Computed values

Calculations on Na$_{3}$CN$_{5}$ (space group No. 2) with r²SCAN+rVV10 yield a magnetic moment of 0.00 Bohr magnetons per atom.
Calculations on Sr7Tl6Br2 (space group I4/mmm) with r²SCAN+rVV10 yield a decomposition energy (negative if stable) of 39 meV/atom.
With r²SCAN+rVV10, we obtain for Co$_{3}$CrO$_{8}$H$_{4}$ (space group No. 160) a maximum local magnetic moment of 2.35 Bohr magnetons, a volume magnetization μ$_{0M}$ of 0.00 T and a ferromagnetic stabilization energy relative to the lowest competing magnetic order of -2 meV per magnetic atom.
Calculations on CuRbTe (space group No. 63) with r²SCAN+rVV10 yield a density of 4.17 g cm⁻³ and a crystal binding energy relative to isolated atoms of 3.12 eV per atom.
Calculations on ZnP$_{3}$S$_{3}$ (space group No. 2) with r²SCAN+rVV10 yield a formation energy of -0.35 eV per atom.
With r2SCAN meta-GGA, we obtain for Rh$_{2}$WTaSi$_{2}$ (space group No. 11) a formation energy of -0.66 eV per atom.
With r²SCAN+rVV10, we obtain for BaP$_{3}$ (space group No. 12) a formation energy of -0.85 eV per atom.
With DFT (PBEsol), we obtain for AlNi$_{2}$Si (space group No. 225) a bulk resistivity at room temperature of 10.6 uOhm cm.
With a calculation of effective masses (r²SCAN on HSE06+D3's structure, without spin-orbit coupling), we obtain for Zn$_{2}$SeBr$_{2}$ (space group No. 115) an average effective mass of holes of 0.99 m_e, an electron DOS mass of 0.24 m_e, an effective electron mass m$_{n}$* in the direction of lowest mass of 0.23 m_e, an electron effective mass in the heaviest direction of 0.30 m_e, a splitting between the lowest and next conduction bands at the conduction band minimum of 1.16 eV and a valence-band DOS effective mass of 3.67 m_e.
Calculations on Mg$_{2}$GeAs$_{2}$ (space group No. 8) with r²SCAN, on the structure from HSE06 yield an ion-clamped dielectric constant from the r2SCAN meta-GGA of 17.12.
Calculations on ordered Cd$_{0.5}$Zn$_{0.5}$Sb$_{2}$ (space group No. 22) with HSE06 hybrid DFT yield a calculated min. direct gap of 0.60 eV.
With r²SCAN, harmonic, we obtain for InBi$_{2}$NaO$_{6}$ (space group No. 143) (element: Bi) a single-axis r.m.s. atomic displacement √⟨u²⟩ of Bi at T = 298 K (r2SCAN meta-GGA) of 0.075 Å.